At the r2SCAN+rVV10 level, the (010) surface of ScPb2BiO6 in P21/c (11.7 Å film) shows an ionization potential of 6.02 eV. At the DFT-PBEsol level, the (10-11) surface of ScFe6Ge6 in P6/mmm (11.3 Å film) (remark: not the ground state) shows a WF of 4.65 eV. At the DFT (r2SCAN) level, a (11-20)-oriented surface of lutetium oxyselenide in P-3m1 (thickness t = 3.7 Å) shows a γ_surf of 1.13 J m⁻². According to HSEsol, Ge substituting for Al in Mo5RuAl2 in P-4m2 (1 in 8) has an average DOS within approximately ±0.4 eV of the Fermi level of 0.430 states/eV per atom. At the MS0 level, molybdenum trioxide in Pnna shows a calculated widest band gap in the vicinity of the Fermi level of 1.851 eV and a calculated occupied-unoccupied gap of 1.851 eV. In experiments on MoO3 (α), the band gap is 3.0 eV (approximate, reported values vary from 2.7 to 3.2 eV). At the SG4 level, a freestanding sheet of MoS4Te2W2 in Cm (2-layer stack) (remark: doubtful) shows an electron affinity (EA) of 3.14 eV. At the WC level, MoV3 in Fm-3m shows an average DOS within approximately ±0.2 eV of the Fermi level of 1.436 states/eV per atom and an average vF of 4.162 10⁵ m/s. According to hybrid DFT (HSE06), I substituting for Cl (site 2 of 3) in K2MnHgCl6 in P-1 (1 in 18) (remark: not the ground state; doubtful: this method may have relaxed the cell to another structure than the given one) has a substitutional energy of 0.63 eV. At the hybrid DFT (HSE06) level, a Fe-on-Co substitution (Fe_Co) in Al3CoRu2 in I4/mmm (dopant: Fe, 12.5%) shows an average DOS within approximately ±0.4 eV of the Fermi level of 0.289 states/eV per atom, a spin polarisation near the Fermi level of -18.58 %, a M_tot per cell of 9.447 Bohr magnetons and a largest single-site spin moment (m_max) of 3.089 Bohr magnetons. According to DFT (r2SCAN), ordered Hf0.25Zr0.75O2 in Pm has a crystallographic density Dx of 7.997 g/cm³, an average nearest-neighbor distance of 2.142 Å, a lattice parameter a of 5.565 Å, a b lattice parameter of 3.338 Å, a c-axis lattice parameter of 6.486 Å and an angle between the a and c axes of the conventional cell of 90.27 deg. According to rev-vdW-DF2, SnPt2S6 in C2/m has a calculated band gap of 1.06 eV. At the r2SCAN+rVV10 level, a (110)-oriented surface of CrMn4Nb5 in P4/mmm (thickness t = 8.6 Å) shows a calculated band gap of 0.00 eV. At the DFT-PBEsol level, As substituting for Se in antifluorite Na2Se in Fm-3m (1 in 8) shows a calculated widest band gap in the vicinity of the Fermi level of 1.195 eV and a calculated occupied-unoccupied gap of 0.000 eV. According to DFT-PBEsol, a Pb-on-Mo substitution (Pb_Mo) in Ir3Mo in P63/mmc (1 in every 6 substituted) has a substitutional energy of 2.99 eV. According to hybrid DFT (HSE06), the neutral Te vacancy (V_Te) (site 4 of 7) in ordered CdSe0.125Te0.875 in R3m (calculated in a cell of 48 atoms) has a calculated widest band gap in the vicinity of the Fermi level of 1.340 eV and a calculated occupied-unoccupied gap of 1.340 eV. At the HSEsol level, a (110) film of Ti4AgZn (about 8 Å thick, with Cu for the outermost Ag) shows an average DOS within approximately ±0.2 eV of the Fermi level of 0.435 states/eV per atom, a spin polarisation near the Fermi level of 20.96 % and a largest single-site spin moment (m_max) of 1.165 Bohr magnetons.